Computed values

Crystal	Symmetry	Case	Theory	Remark	Result	experimental value
In2PCl	R-3m, #166	-	r²SCAN	-	electronic density of states near the Fermi level (within about 0.2 eV) 0.354 states/eV per atom; average v_F 5.909 10⁵ m/s	-
Na2AuAlCl6	P4/mmm, #123	-	LDA	doubtful	electronic density of states near the Fermi level (within about 0.2 eV) 0.060 states/eV per atom	-
CaCuO2	P4/mmm, #123	(001) plane strained biaxially by +3.6%, remaining dimensions unchanged	r²SCAN	-	electronic density of states near the Fermi level (within about 0.2 eV) 0.187 states/eV per atom; average v_F 6.430 10⁵ m/s	-
MnVAsP	P3m1, #156	-	PBEsol	-	electronic density of states near the Fermi level (within about 0.2 eV) 0.708 states/eV per atom; average v_F 2.265 10⁵ m/s; DOS spin polarization near E_F -1.97 %; maximum spin magnetic moment on a single atom 1.846 Bohr magnetons	-
B2 NiMn	-	P = 10 GPa	PBEsol	-	electronic density of states near the Fermi level (within about 0.2 eV) 0.805 states/eV per atom; average v_F 3.461 10⁵ m/s; DOS spin polarization near E_F -58.51 %; maximum spin magnetic moment on a single atom 3.357 Bohr magnetons; Drude plasma energy ħω_p averaged over directions 5.774 eV; ρ × λ (directional average) 7.202 10⁻¹⁶ Ω m²	-
HfZrW2Mo2	Imm2	+2.25% biaxial strain in the (001) plane	vdW-DF-C09	-	electronic density of states near the Fermi level (within about 0.2 eV) 0.506 states/eV per atom; strain energy 15.73 meV per atom; average in-plane normal stress (+ tensile, − compressive) 5.967 GPa	-
MoP	Pnma, #62	-	LDA	-	electronic density of states near the Fermi level (within about 0.2 eV) 0.502 states/eV per atom	-
WHfS4	I-4, #82	-	PBEsol	-	electronic density of states near the Fermi level (within about 0.2 eV) 0.880 states/eV per atom	-
Li2BiAsO6	P4/m, #83	-	LAK	doubtful	electronic density of states near the Fermi level (within about 0.2 eV) 0.037 states/eV per atom	-
ZrSnSe3Te	-	2D sheet	PBE+SOC	-	electronic density of states near the Fermi level (within about 0.2 eV) 0.187 states/eV per atom	-
HfAgSi2	P4/nmm, #129	-	PBE	-	electronic density of states near the Fermi level (within about 0.2 eV) 0.372 states/eV per atom	-
Hf3CN2	P-3m1, #164	biaxially strained by +1.6% in the (0001) plane	PBEsol	-	electronic density of states near the Fermi level (within about 0.2 eV) 0.278 states/eV per atom	-
CdC2Se2	Pc, #7	-	RPBE	doubtful	electronic density of states near the Fermi level (within about 0.2 eV) 0.052 states/eV per atom	-
Ni3Pt	Pm-3m, #221	constrained to the Ni3Fe lattice	PBE	-	electronic density of states near the Fermi level (within about 0.2 eV) 1.567 states/eV per atom; DOS spin polarization near E_F -49.54 %; maximum spin magnetic moment on a single atom 0.538 Bohr magnetons	-
CaSn	Cmcm, #63	-	r²SCAN	-	electronic density of states near the Fermi level (within about 0.2 eV) 0.413 states/eV per atom; average v_F 4.622 10⁵ m/s	-
Mn2SbPb	P-6m2	+2% biaxial strain in the (0001) plane, other dimensions held	MS2	-	electronic density of states near the Fermi level (within about 0.2 eV) 0.424 states/eV per atom; average v_F 6.107 10⁵ m/s; DOS spin polarization near E_F 6.35 %; maximum spin magnetic moment on a single atom 3.616 Bohr magnetons	-
Ta2Nb3N5	C2/m, #12	P = 8 GPa	PBEsol	-	electronic density of states near the Fermi level (within about 0.2 eV) 0.393 states/eV per atom	-
CeZn5	P6/mmm	+2.4% biaxial strain in the (11-20) plane	PBEsol	doubtful	electronic density of states near the Fermi level (within about 0.2 eV) 1.284 states/eV per atom; DOS spin polarization near E_F 57.95 %	-
Ta2AsP	Imm2, #44	-	PBEsol	-	electronic density of states near the Fermi level (within about 0.2 eV) 0.142 states/eV per atom	-
L12 Cu3Au	Pm-3m	-	AM05	-	electronic density of states near the Fermi level (within about 0.2 eV) 0.293 states/eV per atom; average v_F 8.485 10⁵ m/s; arithmetic mean of the Voigt and Reuss shear moduli 61.43 GPa; Young's modulus (Voigt–Reuss–Hill average) 165.1 GPa; elastic stiffness coefficient c11 219.7 GPa; elastic stiffness coefficient c12 155.1 GPa	C11 190.7 GPa (fcc, single crystal, ordered), C12 138.3 GPa (fcc, single crystal, ordered); Cu3Au (fcc, Fm-3m): Young's modulus 114.74 GPa (polycrystal)
NaLiV2Se4	P2/m, #10	uniaxial strain ε = +1.5% along [001]	PW91	-	electronic density of states near the Fermi level (within about 0.2 eV) 0.939 states/eV per atom; DOS spin polarization near E_F 99.97 %; maximum spin magnetic moment on a single atom 2.165 Bohr magnetons	-
W2NbCN2	Pm	-	MS2	-	electronic density of states near the Fermi level (within about 0.2 eV) 0.341 states/eV per atom	-
AuBi3	P4/mmm, #123	P = 1 GPa	WC	-	electronic density of states near the Fermi level (within about 0.2 eV) 0.461 states/eV per atom; average v_F 11.14 10⁵ m/s	-
MnFe2	Cmmm, #65	biaxially strained by +0.5% in the (001) plane	LDA	-	electronic density of states near the Fermi level (within about 0.2 eV) 1.341 states/eV per atom; DOS spin polarization near E_F 46.18 %; maximum spin magnetic moment on a single atom 2.178 Bohr magnetons	-
Pt2SeTe	-	2D sheet	PBE	-	electronic density of states near the Fermi level (within about 0.2 eV) 0.677 states/eV per atom	-
CrPAs	C2/m, #12	under +4.5% shear between [010] and [001]	LDA	-	electronic density of states near the Fermi level (within about 0.2 eV) 0.265 states/eV per atom	-
FePt2Ni	P4/mmm, #123	-	PBEsol	-	electronic density of states near the Fermi level (within about 0.2 eV) 0.862 states/eV per atom; DOS spin polarization near E_F -51.72 %; maximum spin magnetic moment on a single atom 3.146 Bohr magnetons	-
CuAlNCl	R3m, #160	-	PBE	-	electronic density of states near the Fermi level (within about 0.2 eV) 0.551 states/eV per atom; average v_F 1.721 10⁵ m/s	-
alpha-Pt2Si	-	P = 10 GPa	r²SCAN	-	electronic density of states near the Fermi level (within about 0.2 eV) 0.236 states/eV per atom; average v_F 10.94 10⁵ m/s	-
Hf4CN3	Pm-3m, #221	P = 7.5 GPa	RPBE	-	electronic density of states near the Fermi level (within about 0.2 eV) 0.259 states/eV per atom; arithmetic mean of the Voigt and Reuss shear moduli 185.3 GPa; Young's modulus (Voigt–Reuss–Hill average) 456.6 GPa; elastic stiffness coefficient c11 615.5 GPa; elastic stiffness coefficient c12 117.6 GPa; elastic stiffness coefficient c44 151.9 GPa	-
SbBN2	Pmmn, #59	-	PBE	-	electronic density of states near the Fermi level (within about 0.2 eV) 0.281 states/eV per atom	-
Nb2C	P-3m1	-	RPBE	-	electronic density of states near the Fermi level (within about 0.2 eV) 0.462 states/eV per atom; average v_F 3.023 10⁵ m/s	-